Formula	Symmetry	System	measured	Theory	Remark	Result
monoclinic ordered In0.5Al0.5N	Cm	(010)-oriented surface, 8.3 Å film	-	HSE06@PBE	-	electron affinity χ 3.97 eV
rhombohedral PbSnTe3 (lead tin telluride)	R3m	-	-	optB88-vdW	doubtful: it includes the strain energy of another functional's geometry	formation energy from the elements -0.21 eV atom⁻¹
wurtzite Si0.5Ge0.5	-	(11-20)-oriented surface, 5.9 Å film, hydrogen-capped	Si0.5Ge0.5 (alloy, amorphous): optical gap = 1.43 eV (film, hydrogenated a-Si,Ge:H, about 50 at.% Ge, magnetron sputtered, Tauc plot)	HSE06@PBE	-	calculated band gap E_g 2.84 eV
hexagonal WC	P-6m2	-	-	GGA-PBE	-	mean density of states in a window of roughly ±0.4 eV centred on E_F 0.146 states/eV per atom
monoclinic ordered In0.5Al0.5As0.5Sb0.5	Pm	-	-	LDA	-	atomic volume 27.8 A^3/atom
monoclinic ordered Ba0.5Sr0.5Pb	Pm	-	-	r²SCAN	-	mean density of states in a window of roughly ±0.4 eV centred on E_F 0.400 states/eV per atom
MoPt2-type Ni2V	-	neutral antisite vanadium on the Ni sublattice, 27-atom cell	-	GGA-PBEsol	-	mean density of states in a window of roughly ±0.4 eV centred on E_F 0.946 states/eV per atom
orthorhombic TaWMo2P4 (tantalum tungsten molybdenum phosphide)	Pmm2	under -0.8% of biaxial strain in the (001) plane (on the ordered crystal's own axes)	-	GGA-PBE	-	unit cell dimension a 3.201 Å; cell parameter along the b axis 3.234 Å; c 11.42 Å